DFT results

formula & system & functional & remark & E$_{vac}$ − E$_{VBM}$ averaged over both surfaces [eV] & E$_{vac}$ − E$_{CBM}$ averaged over both faces [eV] & calculated E$_g$ (counting any surface states) [eV] \\
\hline
a free-standing (10-10) film of 6 cation layers cut from wurtzite (P63mc) AlN & 2×1 cell, with 2 H2O taken up on each face per 31 Å² cell & one-shot HSE06 on r²SCAN+rVV10 orbitals and geometries & not checked against measurements; sensitive to the arrangement of H; the k-mesh can miss a band edge & 6.99 & 1.98 & 5.0 \\
freestanding GeO$_2$ thin film with (100) surfaces and 4 cation layers derived from the orthorhombic α-PbO$_2$-type structure (Pbcn) & indices in the a, b, c = 4.3, 5.3, 4.8 Å setting, adsorbate-free & one-shot HSE06 on r²SCAN+rVV10 orbitals and geometries & not checked against measurements; the k-mesh can miss a band edge & 9.65 & 6.01 & 3.6 \\